DFT results

Crystal; Space group; System; Method; Remark; Result; experimental value
PdGa3(NO2)4(NO3)16; C2; -; r2SCAN+rVV10; the magnetic order is undecided; "maximum local moment m_max 1.56 μB; saturation magnetisation μ_0M_s 0.04 T; ferromagnetic stabilization energy relative to the lowest competing magnetic order 0.0 meV per magnetic atom"; -
Y3SiN2; P63/mmc; -; r2SCAN+rVV10; -; heat of formation -1.51 eV/atom; -
CaAs2O6(10-11); P-31m; -; DFT (r2SCAN); -; ionization energy 7.39 eV; -
CsCl-type ZrZn(2 1 0); -; -; DFT (LDA); -; electron work function 4.18 eV; -
half-Heusler ScNiSb; F-43m; (110) surface; r2SCAN+rVV10; -; "VBM depth below vacuum (semi-local functional) 4.04 eV; semilocal electron affinity χ = E_vac − EC 3.68 eV"; -
RbCdAuS2; Pcca; -; DFT (r2SCAN); -; net magnetic moment μ 0.00 μB per atom; -
YNi2Si2(1 0 3); I4/mmm; -; DFT (r2SCAN); on (103), with the saddle 0.01 eV below the gas; H2 dissociation barrier starting from the gas-phase molecule at the r2SCAN level 0 eV; -
Zr2V2C3; C2/m; dilute Cl solute; DFT (r2SCAN); -; "heat of solution of chlorine on the carbon sublattice 0.24 eV; ΔH_sol(Cl on C site) at saturation 3.22 eV; volume change per Cl atom substituting for C 9.4 Å^3"; -
SrZn2P2; P-3m1; -; hybrid DFT (HSE06); -; average volume per atom 20.7 Å3/atom; -
SrAgSn3(1 0 0); I4mm; -; r2SCAN+rVV10; -; E_surf 0.62 J m⁻²; -
IrGa2; Fm-3m; (331) surface; DFT (r2SCAN); -; E_surf 1.19 J m⁻²; -
Y3AlSe6; Cmc21; -; DFT (r2SCAN); -; r2SCAN electronic dielectric constant 6.57; -
K2PbO3; Cmc21; -; HSE06+D3; -; heat of formation -1.29 eV/atom; -
ordered Ge0.875Si0.125(1 0 0); P-43m; -; DFT (r2SCAN); -; ionization energy 4.98 eV; -
CuInTe2; I-42d; -; r2SCAN+rVV10; -; "modulus of elasticity in shear 22 GPa; modulus of elasticity in tension 57 GPa"; Young's modulus 64 GPa (chalcopyrite, ultrasound)
Ca3MgTe4; Pm-3m; -; r2SCAN+rVV10; -; heat of formation -1.65 eV/atom; -
ordered Mg0.5Zn0.5Se(1 1 3); P-4m2; -; r2SCAN+rVV10; -; E_surf 0.73 J m⁻²; -
ZnWO4; P2/c; start: r²SCAN; GW (G₀W₀@r2SCAN); -; theoretical E_gap 4.61 eV; -
cubic perovskite RbPaO3(1 0 0); -; -; DFT (r2SCAN); may be polar; E_surf 1.37 J m⁻²; -
CuPtSbS2(0 1 0); Cmc21; -; the study of adsorption in HSE06+D4 (starting from r2SCAN+rVV10's structures); -; adsorption energy E_ads of CO calculated using HSE06 with the D4 dispersion correction -0.78 eV; -
CsCl-type ScSb(1 0 0); -; -; r2SCAN+rVV10; perhaps lowered by a distortion; E_surf 0.46 J m⁻²; -
rock-salt SnTe; -; -; DFT (r2SCAN); -; heat of formation -0.27 eV/atom; formation enthalpy -60.7 kJ/mol (298 K)
Tb2Zn2Ga3; Cmcm; -; DFT (r2SCAN); -; "modulus of elasticity in shear 52 GPa; modulus of elasticity in tension 128 GPa"; -
Eu4Sb2O; I4/mmm; -; DFT (r2SCAN); -; average volume per atom 28.5 Å3/atom; -